DFT results

## H-terminated Si0.5Ge0.5(100)-(2×1) (one H per dimer atom), C atom (in C3H7O; bonded to H, O and 2 C) of reacted acetone (turned into C3H7O (with H from the slab, on Si)), adsorbate coverage of 0.82 per nm²
PBEsol ΔSCF on r²SCAN+rVV10 geometries results
remark: not checked against measurements; one random arrangement of the alloy; other products may be lower
core-level C 1s binding-energy shift (relative to C bonded to O and 2 C in gaseous acetone): -2.79 eV

## In_Al in CuAl2(001) (θ phase, Al termination, depth 4.7 Å)
RPBE on rescaled rev-vdW-DF2 geometries results
remark: the same calculation in rev-vdW-DF2 missed its lab check on pure metals
substitutional impurity formation energy (μ_In set by gaseous InH3 minus 3/2 H2, μ_Al by bulk solid Al): -1.00 eV

## W (Im-3m), Cr on W's site at the top of the slip by 1/2[1-11] on (110)
r2SCAN meta-GGA results
remark: not checked against measurements; the guest's magnetic state differs between sites
segregation energy at the site closest to the fault plane (negative = bound): -0.150 eV
Δγ per 1% of sites (dilute random solution estimate): -10.0 mJ/m²

## gaseous TiFCl3, name: trichlorofluorotitanium
ωB97M-V//ωB97X-D3(BJ) results
ΔE_relax (cation, neutral geometry → cation geometry): -0.49 eV
energy change of the anion on relaxation from the neutral geometry: -0.63 eV

## free-standing HfO2 slab (parent phase: polar orthorhombic Pca21, orientation: (001), cation layers: 6), polar axis c, 1×2 cell, with 2 × (OH⁻ added on the positive face and H⁺ added on the negative face), doped with 1 Al for Hf and 1 F for O per 52 Å² cell, dopants in the outermost cation layer at the polarization's positive face
r²SCAN on r²SCAN+rVV10 geometries results
remark: not checked against measurements
solution energy (taking up corundum and HF and giving off monoclinic HfO2 and H2O): -1.320 eV per Al

## clean anatase TiO2(101) surface, surface Ti atom (bonded to 5 O; 0.9 Å below the surface's top heavy atom; one of 6 alike)
r²SCAN ΔSCF on r²SCAN+rVV10 geometries results
remark: less sure for a transition metal in a compound
binding energy offset of the titanium 2p3/2 photoemission peak from the substrate's own peak: -0.14 eV
initial-state contribution to the Ti 2p3/2 core-level shift relative to the substrate peak: -0.43 eV
screening component of the substrate-referenced titanium 2p3/2 binding-energy shift: 0.29 eV

## amorphous SiO2 with 4.1 OH per 100 Å² of surface, H2O adsorbed on a full inhibitor layer of pivalic acid (bound by tBuCOOH + OH* → C5H9O2* + H2O; 2.8 per nm²), slab cell with a surface area of 1.45 nm²
transition-state theory on r²SCAN+rVV10 results
remark: this method missed its lab check on layers' densities and losses; one patch of a glass that a learned potential made; the slab has a lower form
Ea(molecular desorption, 250 °C) in the Arrhenius rate law: 0.39 eV
lg(A/s⁻¹) for desorption of the undissociated molecule, T = 250 °C: 14.6
base-10 logarithm of the rate constant for desorption of the intact molecule in s⁻¹ at 150 °C: 9.9
base-10 logarithm of the rate constant for desorption of the intact molecule in s⁻¹ at 250 °C: 10.8
base-10 logarithm of the rate constant for desorption of the intact molecule in s⁻¹ at 350 °C: 11.4
base-10 logarithm of the rate constant for desorption of the intact molecule in s⁻¹ at 450 °C: 11.8

## alpha-gallium oxide (R-3c), copper interstitial
r²SCAN with HSE06 band edges results
remark: a lower state may be missing; less sure for a partly filled d or f shell; the host's gap may be too narrow
(2+/+) level relative to the valence band maximum: 2.75 eV
(2+/+) level's depth below the conduction band minimum: 1.89 eV

## wurtzite GaN (P63mc), Cu on Ga's site, charge -1, spin 1/2, about Cs symmetry, nucleus: Ga with 4 N at 1.90 to 1.96 Å, 3.17 Å from the atom with the most spin, mean of 2 alike
r²SCAN on HSE06 geometries results
e²qQ/h for ⁶⁹Ga: -14.9 MHz
atomic spin population (Voronoi partitioning): -0.001 electrons

## Si-H cleavage by NH2O⁻(aq) in SiH(SiH3)2-H (cluster model for Si), associative pathway, 3 additional explicit waters, etchant concentration 1 mol/L
ωB97M-V/SMD//B3LYP-D4 results
remark: this method missed its lab check
ΔG(separated reactants → reactant complex) at 25 °C: 20.9 kJ/mol
ΔG of TS1 for Si-O bond formation at 25 °C with respect to the separate reactants: 22.7 kJ/mol
Gibbs free energy of the intermediate (adduct) relative to the separated reactants at 25 °C: 8.0 kJ/mol
Gibbs free energy of TS2 (Si–H bond cleavage with H transfer) relative to the separated reactants at 25 °C: 71.0 kJ/mol
ΔGPC relative to isolated reactants (T = 25 °C): -48.3 kJ/mol

## CH3C(O)2CHC(CH2)O adsorbed on Rh(211)
r²SCAN+rVV10//rev-vdW-DF2 results
remark: the same calculation in rev-vdW-DF2 missed its lab check; the slab's lower magnetic state isn't used
formation energy relative to CH4(g), H2O(g) and H2(g): 4.78 eV

## gallium arsenide, oxygen-for-arsenic substitution, charge +1, atom: As with 4 Ga at 2.39 to 2.48 Å, 4.5 Å from the defect
HSE06 ΔSCF on r²SCAN geometries results
remark: such values missed their lab check; one k-point can split like atoms by about 0.3 eV
change in arsenic 3d binding energy from its perfect-crystal value: 0.38 eV

## gas-phase reaction SiMe3(NC4H8) + NH3 → SiMe3(NH2) + pyrrolidine, NC4H8: pyrrolidino
transition-state theory on ωB97M-V//PBE0-D3(BJ) results
remark: not checked against measurements; the barrier from the reactants' complex may be much higher
base-10 logarithm of the per-molecule reaction rate in s⁻¹ at 200 °C and p(co-reactant) = 100 Pa: -13.2
base-10 logarithm of the per-molecule reaction rate in s⁻¹ at 300 °C and p(co-reactant) = 100 Pa: -10.5
base-10 logarithm of the per-molecule reaction rate in s⁻¹ at 400 °C and p(co-reactant) = 100 Pa: -8.6

## intermediate in the aqueous cleavage of the Si-Si bond of Si(SiH3)3-SiH3 (a cluster model of silicon) by HF2⁻, 3 further explicit waters, etchant at 1 mol/L, associative path; at this point: adduct
B3LYP-D4/C-PCM results
length of the Si–Si bond to the leaving group: 2.339 angstrom
length of the new Si-F bond: 1.995 angstrom
bond angle between the newly attached and departing groups: 89 degrees

## hydroxylated monoclinic ZrO2 (-111) surface with a bridging OH density of 4.5 nm⁻², reaction O-H* + MoCl5 → O-MoCl4* + HCl at a full inhibitor layer of aniline (bound by aniline + OH* → C6H6N* + H2O; 2.3 per nm²), A = 1.33 nm², P = 10 Pa
transition-state theory on HSE06-D3(BJ)//r²SCAN+rVV10 results
remark: not checked against measurements; from a constrained structure, not a true saddle; with estimated vibrations
Arrhenius parameter Ea for the rate constant from the adsorbed state at 400 °C: 1.33 eV
base-10 logarithm of the unimolecular rate constant from the adsorbed state in s⁻¹ at 400 °C: 3.1
log10 kr (reverse reaction, kr in s⁻¹) at 400 °C: 10.1
log10 of the probability of reaction per gas-surface collision at 400 °C: 0.0

## wurtzite Al0.67Sc0.33N with Ga on 8.33% of the cation sites, (0001) film at -3% biaxial strain, one quasi-random Al28Sc16Ga4N48 cell, uniform polarization reversal through the layered hexagonal structure
DFT-LDA results
remark: not checked against measurements
barrier height for polarization switching: 436.5 meV per formula unit
energy offset of the reversed-polarization state from the starting state, without dopant migration: 1.2 meV per formula unit

## F in place of one Cu atom 2.5 Å below the Cu(110) surface
BEEF-vdW on rescaled rev-vdW-DF2 geometries results
remark: the same calculation in rev-vdW-DF2 missed its lab check on pure metals
substitution energy ΔE_sub (F source: HF gas minus 0.5 H2, Cu sink: solid Cu): 1.59 eV
segregation energy relative to the equivalent site 3.7 Å below the surface (negative if this site is favored): -0.11 eV

## fluorinated m-HfO2(-111) slab with 18.3 F atoms per nm² of surface, Cl atom (bonded to Hf; one of 3 alike) of intact adsorbed HfCl4, adsorbate coverage of 0.76 per nm²
PBEsol ΔSCF on r²SCAN+rVV10 geometries results
remark: not checked against measurements; the surface is metastable, as it has a lower form; partly dissociated, with a bond stretched by over 18%; a bond of the surface opens
Cl 2p3/2 core-electron binding energy shift (ΔCEBE) relative to Cl bound to Hf in an isolated HfCl4 molecule: -1.33 eV

## a-Si3N4 surface bearing 4.3 NH2 groups and 4.3 NH groups per nm², reaction N-H* + HfCpCl3 → N-Hf(C5H5)Cl2* + HCl (HfCpCl3 = trichloro(cyclopentadienyl)hafnium) at a full inhibitor layer of acetylacetone (enol) (bound by Hacac + NH2* → C5H7O2* + NH3; 3.4 per nm²), A = 1.16 nm², P = 10 Pa
transition-state theory on ωB97M-V//r²SCAN+rVV10 results
remark: not checked against measurements; from a constrained structure, not a true saddle; its edge-sharing tetrahedra may be unusually reactive; one patch of a glass that a learned potential made; the final products' energy is unknown; the slab has a lower form; with estimated vibrations
log10 of the net rate per site in s⁻¹ at 150 °C, ignoring competing reactions: -61.9
log10 of the net rate per site in s⁻¹ at 250 °C, ignoring competing reactions: -50.8
log10 of the net rate per site in s⁻¹ at 350 °C, ignoring competing reactions: -43.2

## non-crystalline In-Ga oxide of metal composition In:Ga = 1:2, O atom (bonded to 3 Ga at 1.83 to 1.99 Å), defect-free, melt-quenched sample 2
LAK on r²SCAN geometries results
remark: such values missed their lab check; a learned potential made the glass
¹⁷O quadrupolar coupling constant C_Q: 5.03 MHz

## hydroxylated bixbyite In2O3(111), with 3.4 bridging OH per nm², after adsorbing 3.4 HCl per nm², 1.78 nm² cell
r²SCAN+rVV10 results
remark: a rebuilt layer, which a real surface needn't reach
number of cleaved back bonds in the supercell: 4

## (0001)-oriented graphite, one impact of a neutral 5 eV Ar atom, incident angle 45° (0° = normal), undeflected path 1.90 Å from one C and 0.92 Å from a second, both in the top layer, sample at 0 K, depths referenced to the topmost host atom, negative outward
r²SCAN molecular dynamics results
remark: one trajectory, not a mean
distance from the projectile to the nearest atom at 80.6 fs: 2.87 angstrom
distance from the projectile to the nearest atom at 98.8 fs: 3.13 angstrom
distance from the projectile to the nearest atom at 117 fs: 3.32 angstrom
distance from the projectile to the nearest atom at 135.2 fs: 3.49 angstrom
distance from the projectile to the nearest atom at 153.3 fs: 3.70 angstrom

## wurtzite ZnO with Li on 4.17% of the cation sites and In on 4.17% of the cation sites, stress-free, one quasi-random Zn44Li2In2O48 cell
r²SCAN+rVV10 results
remark: not checked against measurements
c-axis longitudinal acoustic velocity with piezoelectric stiffening: 6.30 km/s

## gas-phase ion-pair formation e⁻ + InMe(iPr) → In(iPr)⁺ + CH3⁻ + e⁻
PBE0-D3(BJ)//ωB97X-D3(BJ) results
remark: not checked against measurements
thermochemical threshold at 0 K: 7.75 eV

## gas-phase dissociative electron attachment e⁻ + iPr → C3H6 + H⁻, parent molecule: isopropyl radical
CCSD(T)//ωB97X-D3(BJ) results
remark: not checked against measurements
thermochemical threshold at 0 K: 0.78 eV

## diamond cubic Si (Fd-3m), Cl on Si's site, charge +2, spin 1/2, about C2v symmetry, nucleus: Si with 4 Si at 2.35 to 2.36 Å, 3.89 Å from the atom with the most spin, mean of 2 alike
DD-PBE0 on HSE06 geometries results
atomic spin population (Voronoi partitioning): 0.005 electrons

## aqueous conversion of [WO2(C6H5O)(OH)(H2O)2] (distorted octahedral, singlet, ligand bound by 1 phenolic O) to [WO2(C6H5O)(OH)(H2O)] (trigonal bipyramidal, singlet, ligand bound by 1 phenolic O), balanced by liquid water; ligand, in any protonation state: phenolate
LC-ωPBE-D3(BJ)/SMD//B3LYP-D4 with no outer waters results
remark: not checked against measurements
standard free energy change ΔG° at 25 °C: 2.6 kJ/mol

## polar orthorhombic (space group No. 29) ZrO2 co-substituted with Al (12.5% of cation sites) and Ti (6.25% of cation sites) plus compensating O-site vacancies (3.12% of O sites), cell relaxed to zero stress, single Zr26Al4Ti2O62 SQS, lowest-energy polarization inversion path found with no imposed uniformity, 32 f.u.
r²SCAN+rVV10 results
remark: not checked against measurements
barrier height for polarization switching: 6.1 meV per formula unit

## gas-phase dissociative ionization e⁻ + Ga(Me-amd) → Ga + Me-amd⁺ (rearranged) + 2 e⁻, Me-amd: N,N'-dimethylacetamidinato
PBE0-D3(BJ)//ωB97X-D3(BJ) results
remark: not checked against measurements
thermochemical threshold at 0 K: 11.76 eV

## the gas-phase addition WO2Cl2 + SiH2Cl2 → WO(SiH2ClO)Cl3
transition-state theory with Eckart tunneling on ωB97M-V//ωB97X-D3(BJ) results
remark: not checked against measurements; may be far slower at low pressure
log10 of the per-collision reaction probability at 100 °C in the high-pressure limit: -12.5
log10 of the per-collision reaction probability at 200 °C in the high-pressure limit: -11.1
log10 of the per-collision reaction probability at 300 °C in the high-pressure limit: -10.2
log10 of the per-collision reaction probability at 400 °C in the high-pressure limit: -9.6

## Sc-doped wurtzite GaN with Sc on 50% of cation sites, (0001) film, in-plane biaxial strain +2%, a single quasi-random Ga24Sc24N48 configuration
DFT (PBEsol) results
remark: not checked against measurements
c-axis longitudinal acoustic velocity with piezoelectric stiffening: 6.45 km/s

## CHCCHCHC* → CHCHC* + CHC* on the N-terminated ε-TaN(10-11) surface
optB88-vdW//rev-vdW-DF2 results
remark: not checked against measurements
ΔrE for separately adsorbed species: -0.10 eV